| compound | space group | case | functional | result |
|---|---|---|---|---|
| SrY2O4 | I41/amd | K substituting for Sr, 1 in 4 | AM05 | total magnetic moment per cell 1 μB; largest single-site spin moment (m_max) 0.161 μB |
| monoclinic Sn₂Mo₂S₇Te | #8 | - | GAM | density of states N(E) averaged over approximately E_F ± 0.4 eV 0.430 states/eV per atom |
| triclinic MgCd₅HgTe₇ | #1 | neutral Mg_Cd defect (site 2 of 5), supercell of 28 atoms | optB88-vdW | calculated widest DOS gap near the Fermi level E_F 0.614 eV; calculated energy gap between occupied and unoccupied states 0.614 eV |
| hexagonal SrHOBr | #186 | - | r²SCAN+D3(BJ) | calculated E_gap 5.2 eV |
| orthorhombic Sb₃AsS₆ | #26 | - | HISS | calculated E_gap 1.7 eV |
| BaMgIn₃ | - | (100) film, ~7 Å thick, outermost In replaced by Tl | DFT (r2SCAN) | workfunction 3.7 eV |
| AuInSb | P3m1 | (11-20) surface, 6.1 Å film | r²SCAN+SOC | density of states N(E) averaged over approximately E_F ± 0.2 eV 0.344 states/eV per atom |
| Cu2GaAsSe4 | I-42m | (100) surface, 5.7 Å film | DFT (PBEsol) | CBM depth below vacuum 5.6 eV |